| Crystal | Symmetry | Functional | Result |
|---|---|---|---|
| Li2TaNbO6 | Imm2 | MACE-MPA-0 (machine-learned potential) | atomic volume 12.9 Å^3/atom |
| CsRbV2P4 | F-43m, No. 216 | PET-MAD-S 1.6 (machine-learned potential) | modulus of rigidity (Hill average) 1.62 GPa; aggregate Young's modulus Y (VRH) 4.82 GPa; C11 48.48 GPa; C12 47.99 GPa; C44 4.32 GPa; νH 0.483 |